Calculated properties

Task: estimate the PBE result for praseodymium thulium fluoride (PrTmF₆) (Fm3̄m, cubic).
Answer: volume 22.4 A^3/atom